First-principles data

Q: What does SevenNet-l3i5 (machine-learned potential) give for WCr2 (Fd-3m, #227)?
A: The formation enthalpy is -0.04 eV per atom.